crystal & symmetry & theory & remark & maximum zone-center phonon frequency (no LO-TO splitting) [1/cm] \\
\hline
LuGaO3 & C2/m & MACE-MPA-0 (machine-learned potential) & without LO-TO splitting & 683 \\